Simulation summary

| compound | space group | system | method | remark | ΔE_sub [eV] |
|---|---|---|---|---|---|
| SrAl2P2 | P63/mmc | Si substituting for Al, 1 in 12 | MACE-MPA-0 (machine-learned potential) | - | 0.60 |
| Sc3GeN2 | P63/mmc | C substituting for N, 1 in 12 | r2SCAN+D3(BJ)-ATM | doubtful: it includes the strain energy of another functional's geometry | 2.66 |
| tetragonal SnCd3S4 | P4/mmm, #123 | sulfur-site selenium (Se_S) (next to 5 Cd and 1 Sn), substitution level 1/16 | DFT (LDA) | doubtful: it includes the strain energy of another functional's geometry | 0.29 |
| tetragonal Ir4MnY2Si3 | P-4m2, #115 | yttrium-site lanthanum (La_Y), substitution level 1/8 | PET-OMat-S (machine-learned potential) | not the ground state | 0.32 |
| rhombohedral Ca3Sr2Ba2 | R-3m, #166 | calcium-site lanthanum (La_Ca) (next to 3 Ba, 1 Ca and 4 Sr), substitution level 1/12 | OFR2 | doubtful: it includes the strain energy of another functional's geometry | 0.49 |
| monoclinic Zn5MgS3Se3 | Cm, #8 | zinc-site aluminum (Al_Zn) (site 4 of 5), substitution level 1/15 | r2SCAN-L | doubtful: it includes the strain energy of another functional's geometry | 1.22 |
| tetragonal Al5GaP6 | P-4m2, #115 | aluminum-site zinc (Zn_Al) (site 3 of 3), substitution level 1/20 | PET-OMat-S (machine-learned potential) | - | 1.11 |
| tetragonal AlInTi2 | P4/mmm, #123 | titanium-site niobium (Nb_Ti), substitution level 1/16 | PET-OMAD-S (machine-learned potential) | - | 0.28 |
| TiNb2Ru4Al | R-3m | Pb substituting for Al, 1 in 4 | r2SCAN+rVV10 | - | 3.19 |
| hexagonal Sn3Ti5 | P63/mcm, #193 | tin-site lutetium (Lu_Sn), substitution level 1/12 | r2SCAN+SOC | - | 2.58 |
| WPt6Ag | P4/mmm | Li substituting for Ag, 1 in 4 | DFT-HSE06 | - | -1.57 |
| tetragonal PdCaBN | P4/nmm, #129 | calcium-site barium (Ba_Ca), substitution level 1/16 | SOGGA | doubtful: it includes the strain energy of another functional's geometry | 1.05 |
| monoclinic GeSi4C4Sn | Cm, #8 | germanium-site aluminum (Al_Ge), substitution level 1/5 | DFT-HSE06 | - | 0.09 |
| monoclinic Hf2SSe3 | P2/m, #10 | sulfur-site arsenic (As_S), substitution level 1/4 | PET-OMat-S+D3(BJ) (machine-learned potential) | - | 2.62 |
| rhombohedral RhInSr3O6 | R-3c, #167 | rhodium-site tin (Sn_Rh), substitution level 1/4 | r2SCAN+rVV10 | - | 0.22 |
| Ge3Si | Pmma | Pb substituting for Ge (site 3 of 3), 1 in 24 | DFT-HSE06 | - | 1.08 |